Calculated properties

triclinic AgCuPu2O8 (P-1)
functional: r²SCAN shifted to the HSE06 gap
real part of the refractive index at 589 nm with the electric field 45° off the a axis: 2.81
real part of the refractive index at 589 nm with the electric field 44° off the b axis: 3.26
real part of the refractive index at 589 nm with the electric field 47° off the a axis: 5.27